Calculated properties

Within r2SCAN+rVV10, wurtzite ZnO doped with Hf (4.17% of cation sites), charge-compensated by cation vacancies (4.17% of cation sites) (zero stress, one Zn44Hf2O48 special quasirandom structure (SQS)) is found to have an effective CN of Zn of 4.0, an average bond distance of Zn to its bonded neighbors of 1.965 Å, an effective CN of Hf of 4.0, an average bond distance of Hf to its bonded neighbors of 1.972 Å, an effective CN of O of 3.8 and an average bond distance of O to its bonded neighbors of 1.966 Å.

Within r2SCAN+rVV10, layered hexagonal (held flat) ZnO with Na on 25% of the cation sites and Ga on 25% of the cation sites (stress-free, one quasi-random Zn24Na12Ga12O48 cell) is found to have an effective CN of Zn of 4.3, an average bond distance of Zn to its bonded neighbors of 2.021 Å, an effective CN of Na of 4.7, an average bond distance of Na to its bonded neighbors of 2.241 Å, an effective CN of Ga of 4.3 and an average bond distance of Ga to its bonded neighbors of 1.916 Å.

Within r2SCAN+rVV10, w-ZnO:Mg with Mg at 50% of cation sites ((0001)-oriented film at 0% biaxial strain, single Zn24Mg24O48 special quasirandom structure) is found to have an effective CN of Zn of 4.0, an average bond distance of Zn to its bonded neighbors of 1.974 Å, an effective CN of Mg of 4.0, an average bond distance of Mg to its bonded neighbors of 1.963 Å, an effective CN of O of 4.0 and an average bond distance of O to its bonded neighbors of 1.968 Å.

Within r2SCAN+rVV10, zinc blende ZnO doped with 8.33% Be on the cation sites (zero stress, one Zn44Be4O48 special quasirandom structure (SQS)) is found to have an effective CN of Zn of 4.0, an average bond distance of Zn to its bonded neighbors of 1.963 Å, an effective CN of Be of 4.0, an average bond distance of Be to its bonded neighbors of 1.687 Å, an effective CN of O of 3.8 and an average bond distance of O to its bonded neighbors of 1.921 Å.